We ran SevenNet-0 (machine-learned potential) on Cu₂PF (P4̄m2) and found that its mean atomic volume is 13 A^3/atom.
We ran DFT (PBEsol) on BaCaZr₂O₆ (Imm2) and found that its mean atomic volume is 14 A^3/atom.